## MgCdZn2Si2O8 [Pm]
HSEsol results
remark: doubtful: it includes the strain energy of another functional's geometry
alloy formation enthalpy from the P2/m parent compounds CdZnSiO$_4$ and MgZnSiO$_4$: 8.152 meV/atom